Calculated properties

Calculations on InAl2Sb3 (space group P3m1) (carriers: holes) with PBEsol, with the gap widened to HSE06's yield an ε∞ (scissor-corrected to the HSE06 gap) of 11.8 and a total (electronic + ionic) dielectric constant with the gap shifted to that of HSE06 of 13.4. Calculations on LiCu3Re6Te3Se6S2 (space group R-3c) with r2SCAN meta-GGA yield a G of 22 GPa and a Young's modulus E of 56 GPa. Calculations on ordered W0.5Mo0.5SeS (space group P-6m2) with G₀W₀@r2SCAN (with r2SCAN's spin-orbit coupling added) yield a theoretical lowest direct G₀W₀ quasiparticle gap including SOC of 1.34 eV and a theoretical energy of the minimum direct gap above Eg in G₀W₀ with SO coupling of 0.12 eV. With r2SCAN+rVV10, we obtain for ordered BaGe2Te1.5Se3.5 (space group Cc) a net magnetization of 0.00 Bohr magnetons per atom. Calculations on ordered CsCdIn0.5Al0.5Te3 (space group C2/c) (temperature: 300) with r2SCAN meta-GGA yield a r2SCAN Boltzmann-transport lattice thermal conductivity κl along the best-conducting direction at 300 K of 0.33 W m-1 K-1, a r2SCAN-BTE orientationally averaged lattice thermal conductivity at 300 K in the isotopically pure limit of 0.28 W m-1 K-1, a relative weight of four-phonon processes in the scattering of heat-conducting phonons at 300 K (r2SCAN Boltzmann transport) of 30.1 %, a thermal-conductivity-weighted median phonon mean free path at 300 K from r2SCAN BTE calculations of 3.0 nm, a lattice thermal conductivity along the a axis at 300 K from the Boltzmann transport equation with r2SCAN of 0.33 W m-1 K-1 and a b-axis lattice thermal conductivity at 300 K from the Boltzmann transport equation with r2SCAN of 0.31 W m-1 K-1. Calculations on Sc4AlB6 (space group Cmmm) with r2SCAN meta-GGA yield a formation energy per atom of -0.80 eV/atom. With r2SCAN+rVV10, we obtain for La3Ag (space group Pm-3m) a density ρ of 7.15 g/cm3, an energy above the lowest-energy combination of other phases of 152 meV/atom, a cohesive energy of 3.95 eV/atom and a total density of states (TDOS) at EF of 1.16 per eV per atom. Calculations on Ba13La2Ti16O48 (space group R3m) with r2SCAN meta-GGA yield an average volume per atom of 12.9 A^3/atom.